Ta(NtBu)(NEt2)3 adsorbed on fluorinated β-Ga2O3(010), with 2.9 terminal F and 8.7 bridging F per nm², adsorbed without dissociation, 0.49/nm² / r²SCAN+rVV10 (remark: the surface is metastable, as it has a lower form) / shortest bond from adsorbate Ta to surface F: 2.19 Å / shortest bond from adsorbate N to surface Ga: 2.06 Å / largest change in Ta-N bond length on adsorption: 0.213 Å / largest change in C-N bond length on adsorption: 0.064 Å / largest change in C-H bond length on adsorption: -0.018 Å